HSE03 gives CrTa₅ (No. 164) a DOS within ~0.2 eV of E_F of 0.867 states/eV per atom, an isotropic shear modulus μ (Hill approximation) of 52.96 GPa, a Young's modulus E in the Hill approximation of 146.1 GPa, a stiffness matrix element C11 of 261.7 GPa, a stiffness matrix element C12 of 191.1 GPa and a stiffness matrix element C13 of 163.6 GPa.

PET-MAD-S 1.6+D3(BJ) (machine-learned potential) gives InAl₄As₄Bi (No. 160) a volume of 25.3 Å³ per atom.

MN12-SX gives CaAuAs (P-6m2) (+3% uniaxial strain along [1-100]) a DOS within ~0.2 eV of E_F of 0.151 states/eV per atom and an average band velocity magnitude at E_F of 4.519 10⁵ m/s.

PET-OMAD-S (machine-learned potential) gives ZnV₄GeC₂ (No. 187) an isotropic shear modulus μ (Hill approximation) of 95.55 GPa, a Young's modulus E in the Hill approximation of 240.5 GPa, a stiffness matrix element C11 of 286.8 GPa, a stiffness matrix element C12 of 102.6 GPa, a stiffness matrix element C13 of 116.4 GPa and a stiffness matrix element C33 of 251.5 GPa.

PET-MAD-S 1.6 (machine-learned potential) predicts that GeTi3C3Sn (Amm2) has a lowest zone-centre optic mode frequency (negative when imaginary) of 26.42 cm-1.

r²SCAN gives MoCs₂OBr₅ (No. 107) a magnetic moment of 0.11 μB/atom.

r²SCAN predicts that cesium dichlorobromide (No. 166) has a CBM effective mass of 1.07 m_0.

LDA predicts that Mg₄GeTe₃S₂ (No. 8) has a calculated minimum direct band gap of 0.889 eV.

mBEEF gives Mg₄K₂Cs₂SbAs₃ (No. 107) ((001) plane strained biaxially by -0.75%) an elastic strain energy of 0.655 meV atom⁻¹ and a mean in-plane stress σ_∥ (positive = tensile) of -0.426 GPa.

LDA gives scandium(III) selenide (No. 71) (under uniaxial strain of -0.5% in the [010] direction) a volume of 22.9 Å³ per atom.

HISS+SOC predicts that AlHf₄SiC₂ (No. 187) has a DOS within ~0.2 eV of E_F of 0.304 states/eV per atom.

SevenNet-l3i5 (machine-learned potential) predicts that Rh₃NbTi₂ (No. 123) (remark: without LO-TO splitting) has a highest Γ-point phonon frequency of 247 cm-1.

GFN1-xTB (tight binding) predicts that Ga₃YN₄ (No. 25) has a volume of 12.1 Å³ per atom.

optB86b-vdW predicts that Cr₂W (No. 227) has a DOS within ~0.2 eV of E_F of 1.495 states/eV per atom.

r²SCAN predicts that Be₂CdRbCsO₄ (No. 8) has a volume of 14.3 Å³ per atom.

PBEsol predicts that MoZr₄ (No. 12) has a DOS within ~0.2 eV of E_F of 1.157 states/eV per atom, an isotropic shear modulus μ (Hill approximation) of 28.43 GPa, a Young's modulus E in the Hill approximation of 78.49 GPa, an intraband plasma frequency ω_p (isotropic average) of 4.281 eV, an orientationally averaged ρλ figure of merit of 10.34 10⁻¹⁶ Ω m² and a Poisson's ratio (Voigt–Reuss–Hill average) of 0.380.

r2SCAN+rVV10+SOC predicts that Ge₉C (No. 160) has a DOS within ~0.2 eV of E_F of 0.064 states/eV per atom.

PBEsol gives Ba₂Zn₂SiAl (No. 187) (remark: without LO-TO splitting) a highest Γ-point phonon frequency of 262 cm-1.

r²SCAN gives Be₃Fe (No. 123) (under uniaxial strain of +0.8% in the [110] direction) (remark: not the ground state) a volume of 8.6 Å³ per atom.

vdW-DF-cx gives Au₂MgSiSe₄ (No. 121) a lowest zone-centre optic mode frequency (negative when imaginary) of -31.13 cm-1.

LDA gives Al₂CuNi (No. 8) a calculated energy band gap of 0.00 eV.

r²SCAN gives PdBaP (No. 194) a volume of 24.4 Å³ per atom.

HSE06 gives open-framework silicon (Si24) (+3.38% [010]/[001] shear strain) a calculated energy band gap of 1.00 eV. Experimentally, unstrained Si (Si24, Cmcm) has a band gap of 1.35 eV (quasi-direct).

MACE-MPA-0 (machine-learned potential) gives SnCu₂Au₂Sb (No. 107) ((001) plane strained biaxially by -1%) a lowest zone-centre optic mode frequency (negative when imaginary) of 35.93 cm-1.